{"formula": "NiCdF6", "sg": "R-3", "xc": "mBJ", "me* [m0]": 5.41}
{"formula": "Ge4SeTe3", "sg": "Pm", "case": "+0.8% axial strain in the [100] direction", "xc": "LDA", "remark": "doubtful: the gap is so narrow that the bands may be inverted", "me* [m0]": 0.38}